Within DFT-PBE, monoclinic cesium dihydrogen phosphate in #11 is found to have an average distance from Cs to its 4 nearest neighbors of 3.220 Å.